restructured form of amorphous Al₂O₃ with F, recoil ejection of O from the surface, kick along the outward normal to the O atom, which has 2 O-Al bonds to the surface and lies 2.28 Å below the highest atom, 1.11 nm² cell at 0 K
functional: r²SCAN
remark: a learned potential made the glass
mean length of its O-Al bonds to the surface (before the kick): 1.71 Å
Bader charge of the kicked O (before the kick): -1.61 e
mean Bader charge of the Al bonded to it (before the kick): 2.49 e